Calculated properties

With r²SCAN, we obtain for a random alloy of Mn0.5Cr1.5B (I4/mcm) a formation energy of -0.22 eV/atom. With r²SCAN, we obtain for Al14 Mg3 O24 (Cm, monoclinic) a formation energy of -3.26 eV/atom. With r²SCAN, we obtain for O12 Pt1 Sr4 Zr3 (P-1, triclinic) a formation energy of -3.13 eV/atom. Calculations on a random mixed crystal of (Lu0.75Bi0.25)2Ru2O7 (Fd-3m, cubic) with r²SCAN yield a formation energy of -2.12 eV/atom. Calculations on Bi3 La1 Mn4 O12 (Pm, monoclinic) with r²SCAN yield a formation energy of -2.00 eV/atom. With r²SCAN, we obtain for perovskite YRuO3 a formation energy of -2.44 eV/atom. Calculations on kyawthuite (bismuth antimonate) with r²SCAN yield a formation energy of -1.52 eV/atom. With r²SCAN, we obtain for a random alloy of Ta0.25Ti0.75B2 (P6/mmm) a formation energy of -1.04 eV/atom. Calculations on a random alloy of W0.744Hf0.256S2 (R3m) with r²SCAN+rVV10 (remark: The semilocal gap was 0.11 eV narrower at other k-points than at the end members' valleys, so the gap is too wide by about that) yield a formation energy of -1.02 eV/atom. Calculations on a random mixed crystal of La0.25Y0.75AgSb2 (P4/nmm, tetragonal) with r²SCAN+rVV10 yield a formation energy of -0.75 eV/atom. With r²SCAN+U, we obtain for Mg1 O15 V6 (Cm, monoclinic) a formation energy of -2.40 eV/atom. With r²SCAN, we obtain for Hf7 O16 Ti1 (P1, triclinic) a formation energy of -3.70 eV/atom.